Crystal & Functional & Remark & Reaction energy (each species adsorbed separately) [eV] \\
\hline
the reaction IrCp(CO)2* + O* → Ir(cyclo[CCHCHCHCH])(CO)2* + OH* on Ir(100) & RPBE//rev-vdW-DF2 & this method puts whole depositions too far uphill; an adsorbate's ring lies on the surface, and has nearly left its metal & -0.63 \\